| Formula | System | Theory | Remark | Result |
|---|---|---|---|---|
| amorphous Si$_{36}$N$_{22}$C$_{28}$H$_{54}$ (SiCN:H, [H] = 39 at.%) | reaction Si-C + HCl → Si-Cl + H-C of one molecule with one Si-C bond, at one 1.92 Å bond picked for a low transition state, with the attacked Si bonded to 2 N and 2 C, and the leaving C to 1 H and 3 Si at angles of 93°, 102° and 146° to the bond, before the molecule comes | r2SCAN+rVV10 | the glass is a bond-switching model | Bader charge on Si at the site of attack 2.87 e; Bader charge of the leaving carbon -2.11 e |
| organosilicate glass (SiCOH) with CH3/Si = 2/3 (Si$_{27}$C$_{18}$O$_{45}$H$_{54}$ model) | reaction Si-O + HBr → Si-Br + H-O of one molecule with one Si-O bond, at the top of the reaction barrier for one typical 1.61 Å bond, first shell of attacked Si: 4 O, of departing O: 2 Si, starting angle at O 145° | r2SCAN+rVV10 | the glass is a bond-switching model | Bader charge on Si at the site of attack 3.14 e; Bader charge of the leaving oxygen -1.51 e; q$_{Bader}$(Br of the molecule) -0.67 e; Bader effective charge of the H atom that undergoes transfer 0.65 e |
| amorphous hydrogenated silicon carbide (a-SiC:H) containing 42 at.% hydrogen (Si$_{40}$C$_{44}$H$_{60}$ model) | reaction Si-C + HF → Si-F + H-C of one molecule with one Si-C bond, at one 1.95 Å bond picked as typical, with the attacked Si bonded to 1 H and 3 C, and the leaving C to 4 Si at angles of 108°, 109° and 110° to the bond, with the molecule beside it, before it reacts | r2SCAN+rVV10 | the glass is a bond-switching model | Bader charge on Si at the site of attack 2.72 e; Bader charge of the leaving carbon -2.62 e; q$_{Bader}$(F of the molecule) -0.77 e; Bader effective charge of the H atom that undergoes transfer 0.69 e |
| amorphous Si$_{46}$N$_{32}$C$_{26}$H$_{28}$ (SiCN:H, [H] = 21 at.%) | reaction Si-C + HF → Si-F + H-C of one molecule with one Si-C bond, at one 1.88 Å bond picked as typical, with the attacked Si bonded to 4 C, and the leaving C to 1 H and 3 Si at angles of 92°, 113° and 137° to the bond, at the transition state | r2SCAN+rVV10 | the glass is a bond-switching model; the highest of 2 saddles | Bader charge on Si at the site of attack 2.69 e; Bader charge of the leaving carbon -1.92 e; q$_{Bader}$(F of the molecule) -0.83 e; Bader effective charge of the H atom that undergoes transfer 0.35 e |
| Si-rich a-SiN:H with 13 at.% H (Si$_{52}$N$_{56}$H$_{16}$ model) | reaction Si-N + HF → Si-F + H-N of one molecule with one Si-N bond, at one 1.75 Å bond picked for a low transition state, with the attacked Si bonded to 3 N and 1 Si, and the leaving N to 3 Si at angles of 113° and 116° to the bond, in the product | r2SCAN+rVV10 | the glass is a bond-switching model; the attacked bond doesn't fully break | Bader charge on Si at the site of attack 2.35 e; Bader charge of the leaving nitrogen -2.02 e; q$_{Bader}$(F of the molecule) -0.88 e; Bader effective charge of the H atom that undergoes transfer 0.46 e |
| amorphous silicon oxycarbide with 9% C and no H (modelled as Si42C10O64) | reaction Si-O + H2O → Si-OH + H-O of one molecule with one Si-O bond, at one 1.61 Å bond picked as typical, with the attacked Si bonded to 4 O, and the leaving O to 2 Si at an angle of 129° to the bond, before the molecule comes | r2SCAN+rVV10 | the glass is a bond-switching model | Bader charge on Si at the site of attack 3.27 e; Bader charge of the leaving oxygen -1.63 e |
| SiO$_{2}$ (amorphous) | reaction Si-O + HCl → Si-Cl + H-O of one molecule with one Si-O bond, at the top of the reaction barrier for one typical 1.62 Å bond, first shell of attacked Si: 4 O, of departing O: 2 Si, starting angle at O 140° | r2SCAN+rVV10 | a learned potential made the glass; the attacked bond doesn't fully break | Bader charge on Si at the site of attack 3.19 e; Bader charge of the leaving oxygen -1.50 e; q$_{Bader}$(Cl of the molecule) -0.75 e; Bader effective charge of the H atom that undergoes transfer 0.66 e |
| amorphous Si2N2O | reaction Si-N + HF → Si-F + H-N of one molecule with one Si-N bond, at one 1.75 Å bond picked as typical, with the attacked Si bonded to 2 O and 2 N, and the leaving N to 3 Si at angles of 131° and 132° to the bond, with the molecule beside it, before it reacts | r2SCAN+rVV10 | a learned potential made the glass | Bader charge on Si at the site of attack 3.18 e; Bader charge of the leaving nitrogen -2.27 e; q$_{Bader}$(F of the molecule) -0.81 e; Bader effective charge of the H atom that undergoes transfer 0.76 e |
| Hf$_{2}$Si$_{2}$O$_{5}$N$_{2}$ (amorphous) | reaction Si-O + HF → Si-F + H-O of one molecule with one Si-O bond, at one 1.59 Å bond picked as typical, with the attacked Si bonded to 2 O and 2 N, and the leaving O to 1 Si and 1 Hf at an angle of 171° to the bond, before the molecule comes | r2SCAN+rVV10 | a learned potential made the glass | Bader charge on Si at the site of attack 3.18 e; Bader charge of the leaving oxygen -1.51 e |
| organosilicate glass (SiCOH) with 25% of the bridging O atoms replaced by CH$_{2}$ (Si$_{32}$C$_{16}$O$_{48}$H$_{32}$ supercell) | reaction Si-O + HBr → Si-Br + H-O of one molecule with one Si-O bond, post-reaction configuration for one bond chosen for a low-lying saddle point, originally 1.63 Å long, with target Si attached to 3 O and 1 C and departing O to 2 Si at 130° relative to the bond | r2SCAN+rVV10 | the glass is a bond-switching model; the attacked bond doesn't fully break | Bader charge on Si at the site of attack 3.02 e; Bader charge of the leaving oxygen -1.54 e; q$_{Bader}$(Br of the molecule) -0.68 e; Bader effective charge of the H atom that undergoes transfer 0.68 e |
| BPSG oxide with atomic ratios B/Si = 3/14 and P/Si = 2/14 (simulation cell Si$_{28}$B$_{6}$P$_{4}$O$_{75}$) | reaction Si-O + NH3 → Si-NH2 + H-O of one molecule with one Si-O bond, one typical site, d(Si–O) = 1.61 Å, ∠Si–O–Si = 139°, attacked Si coordination 4 O, leaving O coordination 2 Si, molecule not yet present | r2SCAN+rVV10 | the glass is a bond-switching model | Bader charge on Si at the site of attack 3.27 e; Bader charge of the leaving oxygen -1.62 e |
| amorphous SiOₓ with x = 1.75 (modelled as Si40O70) | reaction Si-Si + HF → Si-F + H-Si of one molecule with one Si-Si bond, at one 2.38 Å bond picked as typical, with the attacked Si bonded to 3 O and 1 Si, and the leaving Si to 3 O and 1 Si at angles of 109°, 110° and 117° to the bond, in the product | r2SCAN+rVV10 | the glass is a bond-switching model | Bader charge on Si at the site of attack 3.27 e; Bader charge of the leaving silicon 3.12 e; q$_{Bader}$(F of the molecule) -0.86 e; Bader effective charge of the H atom that undergoes transfer -0.65 e |
| a-SiO$_{2}$ (1 OH per 6 Si, Si$_{36}$O$_{75}$H$_{6}$ supercell) | reaction Si-OH + NH3 → Si-NH2 + H2O of one molecule with one Si-OH bond, at one 1.61 Å bond picked as typical, with the attacked Si bonded to 4 O, and the leaving O to 1 H and 1 Si at an angle of 125° to the bond, before the molecule comes | r2SCAN+rVV10 | the glass is a bond-switching model | Bader charge on Si at the site of attack 3.27 e; Bader charge of the leaving oxygen -1.47 e |
| 7 at.% F-doped silica glass (SiOF) modeled as Si$_{36}$F$_{8}$O$_{68}$ | reaction Si-O + HF → Si-F + H-O of one molecule with one Si-O bond, at the top of the reaction barrier for one typical 1.63 Å bond, first shell of attacked Si: 4 O, of departing O: 2 Si, starting angle at O 130° | r2SCAN+rVV10 | the glass is a bond-switching model | Bader charge on Si at the site of attack 3.26 e; Bader charge of the leaving oxygen -1.56 e; q$_{Bader}$(F of the molecule) -0.81 e; Bader effective charge of the H atom that undergoes transfer 0.69 e |
| organosilicate glass (SiCOH) with one methyl group to three Si (modelled as Si30C10O55H30) | reaction Si-O + HF → Si-F + H-O of one molecule with one Si-O bond, at one 1.6 Å bond picked as typical, with the attacked Si bonded to 4 O, and the leaving O to 2 Si at an angle of 164° to the bond, at the transition state | r2SCAN+rVV10 | the glass is a bond-switching model; the highest of 2 saddles; a higher saddle may lie on the way | Bader charge on Si at the site of attack 3.28 e; Bader charge of the leaving oxygen -1.57 e; q$_{Bader}$(F of the molecule) -0.81 e; Bader effective charge of the H atom that undergoes transfer 0.68 e |
| hydrogenated amorphous silicon nitride (a-SiN:H, 20 at.% H, Si$_{44}$N$_{62}$H$_{26}$ supercell) | reaction Si-N + H2O → Si-OH + H-N of one molecule with one Si-N bond, before the molecule approaches the Si of one SiN4 unit, at a typical 1.8 Å bond whose leaving N is shared by 3 Si at 113° and 140° to it | r2SCAN+rVV10 | the glass is a bond-switching model | Bader charge on Si at the site of attack 3.08 e; Bader charge of the leaving nitrogen -2.30 e |
| methylated silica glass (SiCOH) with equal numbers of methyl groups and Si atoms (simulation cell Si$_{22}$C$_{22}$O$_{33}$H$_{66}$) | reaction Si-O + H2O → Si-OH + H-O of one molecule with one Si-O bond, in the transition state, for a 1.63 Å bond chosen as representative, where the Si under attack is bound to 3 O and 1 C and the departing O to 2 Si at 148° to the bond | r2SCAN+rVV10 | the glass is a bond-switching model | Bader charge on Si at the site of attack 3.14 e; Bader charge of the leaving oxygen -1.54 e; q$_{Bader}$(O of the molecule) -1.38 e; Bader effective charge of the H atom that undergoes transfer 0.66 e |
| Si$_{3}$N$_{4}$ (amorphous) | reaction Si-N + H2S → Si-SH + H-N of one molecule with one Si-N bond, at one 1.82 Å bond picked for a low transition state, with the attacked Si bonded to 4 N, and the leaving N to 3 Si at angles of 90° and 134° to the bond, before the molecule comes | r2SCAN+rVV10 | a learned potential made the glass | Bader charge on Si at the site of attack 3.05 e; Bader charge of the leaving nitrogen -2.28 e |
| CaMgSi$_{2}$O$_{6}$ (amorphous) | reaction Si-O + H2O → Si-OH + H-O of one molecule with one Si-O bond, reaction product at one 1.7 Å bond chosen for a low-energy saddle point, where the attacked Si had 5 O neighbours and the leaving O had 2 Si, its other bond lying at 126° to this one | r2SCAN+rVV10 | a learned potential made the glass; other bonds change too | Bader charge on Si at the site of attack 3.24 e; Bader charge of the leaving oxygen -1.51 e; q$_{Bader}$(O of the molecule) -1.47 e; Bader effective charge of the H atom that undergoes transfer 0.67 e |
| amorphous H$_{12}$Si$_{108}$ (a-Si:H, 10 at.% H) | reaction Si-H + HF → Si-F + H2 of one molecule with one Si-H bond, at one 1.49 Å bond picked as typical, with the attacked Si bonded to 2 H and 2 Si, and the leaving H to 1 Si, with the molecule beside it, before it reacts | r2SCAN+rVV10 | a learned potential made the glass | Bader charge on Si at the site of attack 1.34 e; Bader charge of the leaving hydrogen -0.62 e; q$_{Bader}$(F of the molecule) -0.81 e; Bader effective charge of the H atom that undergoes transfer 0.70 e |